Calculated properties

Task: estimate the DFT-PBEsol result for an atomic O adsorbate on the (111)-oriented surface of copper [Fm-3m, cubic] (unreconstructed, with the A step (close-packed, with a square microfacet), on the vicinal (557) surface with terraces 12.4 Å wide, one O per 7.6 Å of step, with O at the step, in an fcc hollow, bonded to 1 Cu of the step's edge and 2 Cu of the terrace).
Answer: Δz above the unrelaxed step-edge atoms 1.10 angstrom, lateral offset from the unrelaxed step edge toward the lower terrace -1.39 angstrom and nearest O–Cu separation 1.87 angstrom

Task: estimate the DFT-PBEsol result for the Al impurity on the (0001) surface of ruthenium [P6_3/mmc, hexagonal] (unreconstructed, with the B step (close-packed, with a triangular microfacet), on the vicinal (01-19) surface with terraces 10.5 Å wide on average, between A and B steps in turn, one Al per 8.1 Å of step, with Al in place of a top-layer Ru atom at the step's foot).
Answer: Δz above the unrelaxed step-edge atoms -2.05 angstrom, lateral offset from the unrelaxed step edge toward the lower terrace 0.87 angstrom and nearest Al–Ru separation 2.57 angstrom

Task: estimate the DFT-PBEsol result for an atomic S adsorbate on the (111)-oriented surface of nickel [Fm-3m, cubic] (unreconstructed, with the B step (close-packed, with a triangular microfacet), on the vicinal (332) surface with terraces 11.3 Å wide, one S per 7.3 Å of step, with S at the step, bonded to 1 Ni of the step's edge).
Answer: Δz above the unrelaxed step-edge atoms 1.56 angstrom, lateral offset from the unrelaxed step edge toward the lower terrace 0.88 angstrom and nearest S–Ni separation 1.96 angstrom

Task: estimate the DFT-PBEsol result for an atomic C adsorbate on the (110)-oriented surface of molybdenum [Im-3m, cubic] (unreconstructed, with the step along [1-11], on the vicinal (5 4 -1) surface with terraces 11.5 Å wide, one C per 8.1 Å of step, with C at the step, bonded to 2 Mo of the step's edge and 1 Mo of the terrace).
Answer: Δz above the unrelaxed step-edge atoms 1.00 angstrom, lateral offset from the unrelaxed step edge toward the lower terrace -0.97 angstrom and nearest C–Mo separation 1.99 angstrom